Computed values

Formula  Symmetry  System  Theory  Remark  Result
a-InGaZnO4 cooled at a rate of 270 × 10¹² K/s  -  Zn atom (bonded to 3 O; to 4 O without the defect; 2.33 Å from the defect) at an O vacancy (charge +2; the missing O was bonded to 1 In, 1 Ga and 2 Zn; nearest metals Zn at 1.6 Å, In at 2.3 Å, Zn at 2.3 Å, Ga at 2.7 Å and In at 3.4 Å)  LAK on r2SCAN geometries  such values missed their lab check; a learned potential made the glass  C_Q (e²qQ/h) of ⁶⁷Zn 56.4 MHz
amorphous HfO2 with 6.7 OH groups/nm²  -  Cl atom (bonded to Zr) of intact adsorbed ZrCl4, at a coverage of 0.84/nm²  r2SCAN on r2SCAN+rVV10 geometries  one small patch, and a learned potential made the glass; a bond of the surface opens  ground-state Bader charge of Cl -0.62 e; q_Bader(Cl) with the core hole (hole charge included) 0.09 e; screening electrons gained by the adsorbate with the core hole (Bader count, which overstates charge transfer) 0.22
amorphous SiO2 with 4.1 OH/nm²  -  reaction O-H* + Ru(tmm)(CO)3 → O-Ru(CO)3(tmm·H)* (Ru(tmm)(CO)3 = tricarbonyl(trimethylenemethane)ruthenium) at a full inhibitor layer of tris(dimethylamino)(methyl)silane (bound by SiMe(NMe2)3 + H* → SiC5H15N2* + C2H7N; 1.4 per nm²), less one molecule per cell,, 1.45 nm² supercell, gas pressure 10 Pa  transition-state theory on r2SCAN+rVV10  not checked against measurements; one patch of a glass that a learned potential made; the product can fall back, so it assumes a further step that takes 1 s; the slab has a lower form; with estimated vibrations  log10(net TOF / s⁻¹) at 150 °C, without competing reactions -4.7; log10(net TOF / s⁻¹) at 250 °C, without competing reactions -4.1; log10(net TOF / s⁻¹) at 350 °C, without competing reactions -5.1
reaction Al(hfac)(CH3)2* → Al(CH3)2* + hfac* on Ru(0001)  -  hfac: hexafluoroacetylacetonate  r2SCAN+rVV10//rev-vdW-DF2  the same calculation in rev-vdW-DF2 missed its lab check; only an estimate, as no saddle converged; further bonds break past the saddle  reaction barrier measured from the adsorbed reactant 0.98 eV; transition-state energy relative to the gas-phase reactant -2.53 eV
Si  Fd-3m  recoiling Si atom, bonded to 4 Si, 144-atom cell at 0 K, kicked along [-0.04 -0.73 1], 35° from pointing at a bonded neighbour, on a line that passes 0.6 Å from the Si atom 3.8 Å ahead, one trajectory after a recoil of 27.1 eV  RPBE on r2SCAN geometries  not checked against measurements  trajectory maximum of E_pot − E_pot(perfect crystal) 20.96 eV
wurtzite GaN  -  P(N)-F(i) associate, lowest formation energy configuration for each q  r²SCAN  not checked against measurements  (+/-) charge transition level above the VBM 0.89 eV; pressure derivative of the (+1/-1) level position above the valence-band maximum 1 meV/GPa; pressure derivative of the (+1/-1) level depth below the conduction-band minimum 35 meV/GPa
gas-phase oxidative addition CoCp(CO) + HI → CoHCpI(CO)  -  -  collision-limit rate theory on CCSD(T)//ωB97X-D3(BJ)  the same calculation in ωB97M-V missed its lab check on rates; no saddle was found, and the real rate may be far lower; a large T1 diagnostic; needs a change of spin, so may be far slower; may be far slower at low pressure  common logarithm of an upper bound on the second-order rate constant in cm³/molecule/s (100 °C, singlet reaction path, infinite-pressure limit) -9.6; common logarithm of an upper bound on the second-order rate constant in cm³/molecule/s (200 °C, singlet reaction path, infinite-pressure limit) -9.5; common logarithm of an upper bound on the second-order rate constant in cm³/molecule/s (300 °C, singlet reaction path, infinite-pressure limit) -9.5; common logarithm of an upper bound on the second-order rate constant in cm³/molecule/s (400 °C, singlet reaction path, infinite-pressure limit) -9.4
CaF2-type CoSi2  -  migration of the Pd(Co)–V(Co) pair, path: the lowest for long-range travel  RPBE  not checked against measurements  activation barrier for hopping 2.25 eV; migration volume ΔVm = ∂Em/∂P 3.2 Å3; biaxial strain sensitivity of the activation energy for migration, (001) plane, tension positive, signed minimum over orientations -77 meV/%; highest slope of migration energy vs. tensile biaxial strain in the (001) plane among hop orientations 57 meV/%; (∂Em/∂ε)_min over orientations, uniaxial stress along [100], tension positive -58 meV/%; largest (most positive) strain coefficient of the migration energy among orientations, under uniaxial tension along [100] 24 meV/%
aqueous [CeF3(H2O)3]  -  distorted octahedral, doublet  ωB97M-V/SMD//B3LYP-D4 with no outer waters  -  highest occupied orbital eigenvalue εH -7.993 eV; LUMO level (possibly a diffuse orbital) 0.357 eV; continuum solvation free energy ΔG_solv -287.4 kJ mol⁻¹; dipole magnitude 19.71 D
amorphous Ga2O3  -  Ga atom (bonded to 6 O at 1.90 to 2.09 Å) (the lower in coupling of 2 such), defect-free, quenched sample 1  r2SCAN with semicore states  such values missed their lab check; a learned potential made the glass  ⁷¹Ga quadrupole coupling C_Q (eQV_zz/h) 8.2 MHz
hydroxylated bixbyite In2O3 (111) surface, bridging OH density 3.4 nm⁻², following replacement of 1.1 OH nm⁻² by Br  -  reaction OH(surface) + HBr(g) → Br(surface) + H2O(g), 1.78 nm² surface cell  RPBE//r2SCAN+rVV10  not checked against measurements  ΔEr averaged over coverage from 0 to this value -1.03 eV; ΔEr averaged over the coverage interval starting at 0.6 nm⁻² and ending at this coverage -1.02 eV